Calculated properties

* hexagonal La2O3, La-site Fe (Fe_La), in its lowest form at each charge: DD-r²SCAN (remark: the supercell may bias an open shell's anisotropy; not checked against measurements) strain derivative of the formation energy in charge state 0 under tensile biaxial strain in the (001) plane 178 meV/%, strain derivative of the defect formation energy for uniaxial stress along [100] (tensile strain positive), charge state 0, minimum over defect orientations 34 meV/%, highest slope of formation energy vs. tensile strain among defect orientations, uniaxial stress along [100], charge 0 34 meV/%
* amorphous InGaZnO_x (In/Ga/Zn molar ratio 5/1/6), Zn atom (neighbours O at 1.94, 1.96, 2.01 and 2.03 Å; H at 1.80 Å; nearest metal Zn at 2.85 Å; 1.8 Å from the defect) at interstitial H (charge 0; as H on metal; nearest metals Zn at 1.8 Å, Zn at 1.8 Å, In at 2.1 Å, Zn at 2.9 Å and In at 3.5 Å): LAK on r²SCAN geometries (remark: a learned potential made the glass; the structure isn't a minimum in HSE06; this form is never the stable one in HSE06) local s spin magnetization inside the PAW sphere -0.010 electrons, p-orbital spin population in the atom's PAW sphere -0.007 electrons, on-site d spin population (PAW sphere) 0.068 electrons